Simulation summary

PW91 predicts that the (100) surface of Sc2AlN3 in Cmc21 (10.6 Å film) has an electron affinity of 1.9 eV. PBE+rVV10L gives a nanosheet of tungsten sulfoselenide (remark: doubtful) an electron affinity of 3.3 eV. WC gives a nanosheet of HfSSe in P2$_{1}$/m, No. 11 (1L nanosheet) an electron affinity of 5.1 eV. r²SCAN gives the (10$\bar{1}$0) facet of wurtzite boron phosphide in P6$_{3}$mc, No. 186 (11.0 Å thick film) an electron affinity of 4.4 eV. GGA-PBE gives the (101) surface of beta-BaZn2As2 in I4/mmm (11.7 Å film) an electron affinity of 3.7 eV. PBE+D3(BJ) predicts that a sheet of Al2TeSe in R3m (2 layers) has an electron affinity of 3.9 eV. GGA-PBEsol gives the (10$\bar{1}$0) facet of ZnMg$_{2}$O$_{3}$ in P$\bar{3}$m1, No. 164 (10.4 Å thick film) an electron affinity of 3.8 eV. GGA-PBE predicts that the (10$\bar{1}$0) facet of w-boron nitride (6.6 Å thick film) has an electron affinity of 1.3 eV. Experiment gives BN (cubic, F-43m) an electron affinity of -0.3 eV.